First-principles data

Compound  Space group  Case  experiment  Functional  Electron affinity [eV]
rock-salt AgCl  Fm-3m  (001) surface, 16.6 Å film  AgCl (Fm-3m): electron affinity = 3 eV  LDA  5.03